At the GGA-PBEsol level, Lu at the Ba position (LuBa) (8-fold site) in Ba6 Ni5 O15 in R32 (site fraction 1/6) (remark: doubtful) shows a theoretical largest energy gap near the Fermi level of 0.243 eV. According to HISS, Na at the Cu position (NaCu) in copper zinc tin sulphide in I-42m (site fraction 1/8) has a theoretical largest energy gap near the Fermi level of 1.730 eV and a theoretical gap between the highest occupied and lowest unoccupied levels of 1.730 eV. At the SOGGA level, Pb at the Sb position (PbSb) in Ni9 Sb1 Ti2 in P4/mmm (site fraction 1/4) shows a substitution energy E_sub of 1.2 eV. According to HSE, the Mo1 Ta4 W1(110) surface in P4/mmm (9.1 Å thick) has an average DOS within approximately ±0.2 eV of the Fermi level of 0.650 states/eV per atom. According to GGA-PBEsol, the Al2 Fe3 Ti1(101) surface in P4/mmm (10.9 Å thick) (remark: doubtful) has an E_vac − EF of 4.1 eV. At the GGA-PBEsol level, the Cs1 Cu1 F3(100) surface in P4/mbm (6.4 Å thick) shows a magnetization M of 0.0 Bohr magnetons per atom. At the r²SCAN level, neutral Bi on the Cu site (BiCu) in Bi1 Cu2 Pd9 in P4/mmm (relative to the pure elements, supercell of 24 atoms) shows a defect formation enthalpy ΔHf of -0.5 eV. According to r2SCAN+D3(BJ), a neutral Se monovacancy (VSe) (site 7 of 7) in Hf4 Se7 Te1 in P3m1 (relative to the pure elements, supercell of 36 atoms) has a defect formation enthalpy ΔHf of 4.2 eV.